At the hybrid DFT (HSE06) level, a platinum dopant on a silicon site (PtSi) in 3C-SiC (spin magnetic moments of 1 and 2 μB in charge states +1 and 0, respectively) (remark: the spin is unsure; such energies were too low in their lab check) shows a vertical emission energy for radiative capture of an electron by the defect in charge state +1 of 0.71 eV, an optical ionization energy (vertical) for electron detrapping from charge 0 of 1.31 eV, a vertical emission energy for radiative hole capture at charge state 0 of 0.92 eV and a vertical absorption energy for exciting a valence band electron to the defect at charge +1 of 1.51 eV.
At the DD-r2SCAN level, a substitutional silver dopant (AgC) in C in Fd-3m (spin magnetic moments of 2 and 1 μB in charge states -1 and -2, respectively) (remark: the spin is unsure; such values missed their lab check) shows a vertical emission energy for radiative capture of an electron by the defect in charge state -1 of 0.89 eV, an optical ionization energy (vertical) for electron detrapping from charge -2 of 1.13 eV, a vertical emission energy for radiative hole capture at charge state -2 of 4.46 eV and a vertical absorption energy for exciting a valence band electron to the defect at charge -1 of 4.70 eV.
According to DFT (r2SCAN), a carbon–tin defect pair (CO–SnHf) in baddeleyite-type HfO2 (on O bonded to 3 Hf at 2.08 Å on average, magnetization 0 μB per cell at charge +2 and 1 μB per cell at charge +1, not the lowest-energy form at charge +2) (remark: a lower electronic state was found; one charge is never the lowest (negative U); the host also self-traps holes; such energies were too low in their lab check) has a vertical emission energy for radiative hole capture at charge state +1 of 0.36 eV and a vertical absorption energy for exciting a valence band electron to the defect at charge +2 of 2.87 eV.
According to hybrid DFT (HSE06), an aluminum dopant on a titanium site (AlTi) in rutile TiO2 in P42/mnm (spin magnetic moments of 2 and 1 μB in charge states +1 and 0, respectively) (remark: depends on the cell's size; such energies were too low in their lab check) has a vertical emission energy for radiative capture of an electron by the defect in charge state +1 of 1.67 eV.
At the DD-r2SCAN level, a carbon–iron defect pair (C_Si–Fe_i) in Si (spin magnetic moments of 3 and 2 μB in charge states +1 and 0, respectively, metastable in charge state 0) (remark: the pair isn't bound at some charges; such values missed their lab check) shows a vertical emission energy for radiative capture of an electron by the defect in charge state +1 of 0.20 eV, an optical ionization energy (vertical) for electron detrapping from charge 0 of 0.43 eV, a vertical emission energy for radiative hole capture at charge state 0 of 0.72 eV and a vertical absorption energy for exciting a valence band electron to the defect at charge +1 of 0.95 eV.
At the hybrid DFT (HSE06) level, a nitrogen dopant on an oxygen site (NO) in hexagonal La2O3 in P-3m1 (spin magnetic moments of 0 and 1 μB in charge states +5 and +4, respectively) (remark: an unsure charge correction; such energies were too low in their lab check) shows a vertical emission energy for radiative capture of an electron by the defect in charge state +5 of 2.67 eV.
According to DD-r2SCAN, a titanium dopant on a hafnium site (TiHf) in HfSiO4 in I41/amd (spin magnetic moments of 1 and 2 μB in charge states -1 and -2, respectively) (remark: such values missed their lab check) has a vertical emission energy for radiative capture of an electron by the defect in charge state -1 of 0.40 eV, an optical ionization energy (vertical) for electron detrapping from charge -2 of 2.86 eV, a vertical emission energy for radiative hole capture at charge state -2 of 5.72 eV and a vertical absorption energy for exciting a valence band electron to the defect at charge -1 of 8.18 eV.
According to DFT (r2SCAN), a carbon–hydrogen defect pair (C_O–H_i) in HfZrO4 in Pc (at an O site coordinated by 2 Hf and 2 Zr (mean distance 2.19 Å), magnetic moment 1 μB in charge state 0 and 0 μB in charge state -1, metastable configuration in charge state 0) (remark: one charge is never the lowest (negative U); such energies were too low in their lab check) has a vertical emission energy for radiative capture of an electron by the defect in charge state 0 of 1.66 eV and an optical ionization energy (vertical) for electron detrapping from charge -1 of 3.63 eV.
According to hybrid DFT (HSE06), a silver dopant on a zirconium site (AgZr) in baddeleyite (ZrO2) (spin magnetic moments of 1 and 0 μB in charge states -2 and -3, respectively) (remark: the host also self-traps holes; such energies were too low in their lab check) has a vertical emission energy for radiative hole capture at charge state -3 of 1.66 eV and a vertical absorption energy for exciting a valence band electron to the defect at charge -2 of 4.03 eV.
At the hybrid DFT (HSE06) level, a gallium vacancy (VGa) in GaP (spin magnetic moments of 3 and 2 μB in charge states 0 and -1, respectively) (remark: the spin is unsure; such energies were too low in their lab check) shows a vertical emission energy for radiative capture of an electron by the defect in charge state 0 of 1.45 eV, an optical ionization energy (vertical) for electron detrapping from charge -1 of 1.97 eV, a vertical emission energy for radiative hole capture at charge state -1 of 0.29 eV and a vertical absorption energy for exciting a valence band electron to the defect at charge 0 of 0.80 eV.
At the HISS level, the nitrogen self-interstitial (N_i) in BN in F-43m (spin magnetic moments of 1 and 0 μB in charge states 0 and -1, respectively) (remark: such values missed their lab check) shows a vertical emission energy for radiative capture of an electron by the defect in charge state 0 of 2.17 eV, an optical ionization energy (vertical) for electron detrapping from charge -1 of 3.61 eV, a vertical emission energy for radiative hole capture at charge state -1 of 3.05 eV and a vertical absorption energy for exciting a valence band electron to the defect at charge 0 of 4.49 eV.
At the hybrid DFT (HSE06) level, Hg on Ti's site in tetragonal SrTiO3 in I4/mcm (net spin 0 μB at charge 0 and 1 μB at charge -1, in a metastable form at charge 0) (remark: one charge is never the lowest (negative U); depends on the cell's size; may include a distortion of the host itself; such energies were too low in their lab check) shows a vertical emission energy for radiative capture of an electron by the defect in charge state 0 of 1.10 eV and a vertical absorption energy for exciting a valence band electron to the defect at charge 0 of 2.25 eV.
At the DFT (r2SCAN) level, a gallium-on-arsenic antisite (GaAs) in GaAs (spin magnetic moments of 1 and 0 μB in charge states -1 and -2, respectively) (remark: such energies were too low in their lab check) shows a vertical emission energy for radiative capture of an electron by the defect in charge state -1 of 0.21 eV, an optical ionization energy (vertical) for electron detrapping from charge -2 of 0.54 eV, a vertical emission energy for radiative hole capture at charge state -2 of 0.42 eV and a vertical absorption energy for exciting a valence band electron to the defect at charge -1 of 0.75 eV.
At the hybrid DFT (HSE06) level, Mo on In's site next to interstitial H in bixbyite In2O3 in Ia-3 (on the In site with 6 O neighbours at a mean 2.19 Å, net spin 1 μB at charge +3 and 2 μB at charge +2) (remark: the pair isn't bound at some charges; the host also self-traps holes; such energies were too low in their lab check) shows a vertical emission energy for radiative hole capture at charge state +2 of 0.97 eV.
According to DD-r2SCAN, a carbon–lithium defect pair (C_O–Li_i) in low quartz (SiO2) (spin magnetic moments of 0 and 1 μB in charge states +3 and +2, respectively) (remark: the same atoms are lower as another defect; one charge is never the lowest (negative U); the pair isn't bound at some charges; an unsure charge correction; such values missed their lab check) has a vertical emission energy for radiative capture of an electron by the defect in charge state +3 of 6.06 eV, an optical ionization energy (vertical) for electron detrapping from charge +2 of 9.24 eV, a vertical emission energy for radiative hole capture at charge state +2 of 1.34 eV and a vertical absorption energy for exciting a valence band electron to the defect at charge +3 of 4.52 eV.
At the DD-r2SCAN level, Fe on Ga's site in CuAu-I ordered InGaAs2 in P-4m2 (net spin 5 μB at charge 0 and 4 μB at charge -1) (remark: such values missed their lab check) shows a vertical emission energy for radiative capture of an electron by the defect in charge state 0 of 0.12 eV, an optical ionization energy (vertical) for electron detrapping from charge -1 of 0.28 eV, a vertical emission energy for radiative hole capture at charge state -1 of 0.37 eV and a vertical absorption energy for exciting a valence band electron to the defect at charge 0 of 0.53 eV.
According to HISS, a calcium–vacancy defect pair (CaAl–VAl) in AlN (spin magnetic moments of 2 and 1 μB in charge states +2 and +1, respectively) (remark: the same atoms are lower as another defect; such values missed their lab check) has a vertical emission energy for radiative capture of an electron by the defect in charge state +2 of 4.49 eV, an optical ionization energy (vertical) for electron detrapping from charge +1 of 6.28 eV, a vertical emission energy for radiative hole capture at charge state +1 of 0.33 eV and a vertical absorption energy for exciting a valence band electron to the defect at charge +2 of 2.13 eV.
At the DFT (r2SCAN) level, a phosphorus dopant on a selenium site (PSe) in ZnSe (spin magnetic moments of 1 and 0 μB in charge states 0 and -1, respectively) (remark: depends on the cell's size; such energies were too low in their lab check) shows a vertical emission energy for radiative capture of an electron by the defect in charge state 0 of 1.59 eV, an optical ionization energy (vertical) for electron detrapping from charge -1 of 1.79 eV, a vertical emission energy for radiative hole capture at charge state -1 of 0.09 eV and a vertical absorption energy for exciting a valence band electron to the defect at charge 0 of 0.29 eV.
At the HISS level, hydrogen at an interstitial site (H_i) in cubic Sc2O3 in Ia-3 (spin magnetic moments of 1 and 0 μB in charge states 0 and -1, respectively) (remark: one charge is never the lowest (negative U); such values missed their lab check) shows a vertical emission energy for radiative capture of an electron by the defect in charge state 0 of 2.07 eV, an optical ionization energy (vertical) for electron detrapping from charge -1 of 5.56 eV, a vertical emission energy for radiative hole capture at charge state -1 of 1.09 eV and a vertical absorption energy for exciting a valence band electron to the defect at charge 0 of 4.58 eV.
According to hybrid DFT (HSE06), Hg on Al's site in α-Al2O3 in R-3c (net spin 1 μB at charge +2 and 2 μB at charge +1) (remark: such energies were too low in their lab check) has a vertical emission energy for radiative capture of an electron by the defect in charge state +2 of 6.66 eV and a vertical absorption energy for exciting a valence band electron to the defect at charge +2 of 1.46 eV.
According to DFT (r2SCAN), Mg on Ga's site next to a vacancy of Ga in β-Ga2O3 in C2/m (on the Ga site with 4 O neighbours at a mean 1.84 Å and the Ga site with 6 O neighbours at a mean 2.00 Å, net spin 2 μB at charge -2 and 1 μB at charge -3, in a metastable form at charge -2) (remark: the pair isn't bound at some charges; an unsure charge correction; the host also self-traps holes; its two charges lie on unlike sites; such energies were too low in their lab check) has a vertical emission energy for radiative hole capture at charge state -3 of 0.50 eV and a vertical absorption energy for exciting a valence band electron to the defect at charge -2 of 2.15 eV.
According to hybrid DFT (HSE06), an indium–nitrogen defect pair (In_Ga–N_i) in GaN (spin magnetic moments of 2 and 1 μB in charge states +1 and 0, respectively, metastable in charge state 0) (remark: the pair isn't bound at some charges; such energies were too low in their lab check) has a vertical emission energy for radiative capture of an electron by the defect in charge state +1 of 0.32 eV, an optical ionization energy (vertical) for electron detrapping from charge 0 of 2.30 eV, a vertical emission energy for radiative hole capture at charge state 0 of 0.91 eV and a vertical absorption energy for exciting a valence band electron to the defect at charge +1 of 2.89 eV.
At the HISS level, a magnesium–silicon defect pair (MgSi–SiN) in β-Si3N4 in P63/m (at the N site with 3 Si neighbors (average distance 1.73 Å), spin moment 0 μB in the +1 charge state and 1 μB in the 0 charge state) (remark: such values missed their lab check) shows a vertical emission energy for radiative capture of an electron by the defect in charge state +1 of 2.07 eV, an optical ionization energy (vertical) for electron detrapping from charge 0 of 4.19 eV, a vertical emission energy for radiative hole capture at charge state 0 of 2.44 eV and a vertical absorption energy for exciting a valence band electron to the defect at charge +1 of 4.55 eV.
According to HISS, a nitrogen–hydrogen defect pair (N_O–H_i) in InGaZnO4 in P2/m (cations ordered, O site, first shell of 2 Ga + 2 Zn with mean distance 2.03 Å, m_tot = 1 μB at q = +1 and 0 μB at q = 0, metastable (not lowest-energy) state at q = +1) (remark: one charge is never the lowest (negative U); the pair isn't bound at some charges; such values missed their lab check) has a vertical emission energy for radiative capture of an electron by the defect in charge state +1 of 1.37 eV and a vertical absorption energy for exciting a valence band electron to the defect at charge +1 of 2.67 eV.